CaAu6 in C2/c by r2SCAN → compression modulus 113 GPa